{"formula": "LaScNb2O8", "sg": "Cm", "xc": "DFT-PBEsol", "remark": "doubtful", "electron effective mass m* [m_0]": 1.49}